Simulation summary

Ti3RhCo2 (space group P4/mmm); DFT-r2SCAN (remark: doubtful); compression modulus 177 GPa
Ti2VSi2Ge (space group Cmmm); MACE-MPA-0 (machine-learned potential); lowest optical phonon frequency at Γ (imaginary shown as negative) 18.25 cm-1
tetragonal BiAg$_3$S$_4$ (space group I$\bar{4}$2m, no. 121); SevenNet-0 (machine-learned potential) (remark: doubtful: it relaxed to a cell whose proportions differ from the given one's by over 8%); cell volume per atom 25.4 A^3/atom
EuB2 (space group I4/mmm); DFT-PBEsol (remark: not the ground state); density of states within about 0.2 eV of the Fermi energy 1.260 states/eV per atom; average electron speed at the Fermi level 2.346 10⁵ m/s; spin polarisation in the vicinity of the Fermi level 53.01 %; c$_{11}$ 121.9 GPa; c$_{12}$ 61.36 GPa; c$_{13}$ -3.99 GPa
trigonal SiGe$_4$C (space group P3m1, no. 156), +2.25% strain along [1$\bar{1}$00], no Poisson relaxation; PET-MAD-S 1.6 (machine-learned potential); energy difference ΔE with respect to the unstrained lattice 4.176 meV/atom; uniaxial stress σ (positive in tension) 3.168 GPa
monoclinic Al$_5$GaP$_5$As (space group Cm, no. 8); DFT-r2SCAN; lattice parameter along the a axis 16.96 Å; lattice parameter b 3.897 Å; lattice parameter c 7.794 Å; ρ 2.878 g/cm^3; mean nearest-neighbour (NN) spacing 2.375 Å; interaxial angle β in the conventional cell 103.3 °
monoclinic ordered CaGaAlSe$_{3.5}$S$_{0.5}$ (space group Pm, no. 6); DFT-r2SCAN; ρ 3.937 g/cm^3; mean nearest-neighbour (NN) spacing 2.442 Å; lattice parameter along the a axis 7.099 Å; lattice parameter b 7.814 Å; lattice parameter c 7.100 Å; interaxial angle β in the conventional cell 113.2 °
rhombohedral Sn$_3$TiS$_6$Se$_2$ (space group R$\bar{3}$m, no. 166); PET-MAD-S 1.6 (machine-learned potential); compression modulus 46 GPa
MgCdZn2Se2S2 (space group C2); DFT-r2SCAN; electron effective mass 0.18 m0
triclinic CuW (space group P$\bar{1}$, no. 2); DFT-r2SCAN; formation energy per atom 0.42 eV per atom
tetragonal AlAuMg$_2$Te$_4$ (space group I$\bar{4}$2m, no. 121); PET-OMAD-S (machine-learned potential); Voigt–Reuss–Hill shear modulus 13.70 GPa; VRH-averaged elastic modulus E 37.18 GPa; c$_{11}$ 54.74 GPa; c$_{12}$ 38.10 GPa; c$_{13}$ 37.48 GPa; c$_{33}$ 55.11 GPa
Au2AsPO8 (space group C2), +3.6% uniaxial strain along [010]; DFT-PBEsol; cell volume per atom 15.3 A^3/atom
tetragonal TaCsAs$_2$ (space group I$\bar{4}$2d, no. 122); DFT (LDA); calculated band gap 0.17 eV
orthorhombic Cu$_2$NiSc$_3$ (space group Cmmm, no. 65); r2SCAN+rVV10; cell volume per atom 16.3 A^3/atom
orthorhombic Sn$_4$SrSe$_2$S$_3$ (space group Immm, no. 71), lattice fixed to that of SrPb$_4$Se$_2$S$_3$; DFT-PBEsol; calculated band gap 0.17 eV
rhombohedral Mg$_2$NBr (space group R$\bar{3}$m, no. 166); DFT-r2SCAN (remark: doubtful: two programs disagree under PBEsol); c-axis κ$_{lat}$ at 300 K 3.812 W/(m K)
CaTlO6I (space group P312); r2SCAN+D3(BJ)-ATM; formation energy per atom -1.26 eV per atom
tetragonal CuLi$_5$ (space group P4/mmm, no. 123); optB88-vdW (remark: doubtful: it relaxed to a cell whose proportions differ from the given one's by over 8%); density of states within about 0.2 eV of the Fermi energy 0.421 states/eV per atom
CaSrSeTe (space group R3m); PET-MAD-S 1.6 (machine-learned potential); c$_{44}$ 33.34 GPa; polycrystalline Poisson's ratio ν (Hill average) 0.238; longitudinal wave velocity of the polycrystalline aggregate 4.222 km s⁻¹; polycrystalline shear wave velocity 2.476 km s⁻¹; Debye characteristic temperature from elastic data 258.5 K
trigonal Ru$_3$Sb$_2$ (space group P$\bar{3}$m1, no. 164); DFT-PBEsol; compression modulus 184 GPa
orthorhombic VMo$_2$TaSi$_4$ (space group Pmm2, no. 25); optPBE-vdW; density of states within about 0.2 eV of the Fermi energy 0.579 states/eV per atom
orthorhombic CdCs$_2$S$_2$ (space group Ibam, no. 72), under biaxial strain of +0.8% in the (010) plane; DFT (LDA); cell volume per atom 32.9 A^3/atom
CsAgC2 (space group P4/mmm); GW (G0W0 from HSE06); calculated smallest direct gap 4.589 eV
monoclinic Ta$_2$Ca$_3$O$_8$ (space group C2/m, no. 12); PET-OMat-S+D3(BJ) (machine-learned potential); lowest optical phonon frequency at Γ (imaginary shown as negative) 41.73 cm-1